Calculated properties

DFT (r2SCAN) predicts that HfZr2GeO8 (space group I4/mmm) has a V/N of 10.5 Å³/atom.